Calculated properties

| formula | symmetry | method | result |
|---|---|---|---|
| La3Au2Zn2Si4 | Immm | r²SCAN | plasma frequency 2.89 eV; rms Fermi velocity 4.28 ×10⁵ m/s; resistivity times mean free path 28.3 ×10⁻¹⁶ Ω m²; lowest plasma frequency 1.93 eV; highest plasma frequency 3.38 eV; resistivity times mean free path along best axis 19.2 ×10⁻¹⁶ Ω m² |
| Pd7InBi2Sb2 | C2/m | r²SCAN | mean Bader charge (Pd) -0.36 e; mean Bader charge (In) 0.81 e; mean Bader charge (Bi) 0.42 e; mean Bader charge (Sb) 0.44 e |
| BaCeCuTeS2 | Cmcm | r2SCAN+rVV10 | band centre from the valence band top (filled shells, S 3p) -3.41 eV |
| KAg2SbS3 | P-1 | r²SCAN | mean Bader charge (K) 0.84 e; mean Bader charge (Ag) 0.36 e; mean Bader charge (Sb) 1.15 e; mean Bader charge (S) -0.91 e |